Calculations on Cd4Se3S in P-43m with DFT-r2SCAN yield a bulk modulus of 54 GPa.
Calculations on RbHfAsSe in P21/m with r2SCANh yield a magnetic moment of 0.00 Bohr magnetons per atom.
Calculations on pyrochlore lutetium titanate in Fd-3m (compare: structure) with PBEsol against the same structure relaxed again yield a PBEsol total energy minus that of the lower structure in the attempt's report of 4 meV per atom.
With r2SCAN+rVV10, we obtain for the (02-21) InGa3S5 surface in R32 an E_surf of 0.37 J/m2.